Calculated properties

EV93 gives the (110) surface of SrSn4 (Cmcm) (18.3 Å film) (remark: doubtful) a near-Fermi-level density of states (DOS, window half-width ≈ 0.2 eV) of 0.511 states/eV per atom.
MGGAC predicts that the (100) surface of Ag2Cu5 (I4/mmm) (6.9 Å film) (remark: doubtful) has a near-Fermi-level density of states (DOS, window half-width ≈ 0.2 eV) of 0.274 states/eV per atom.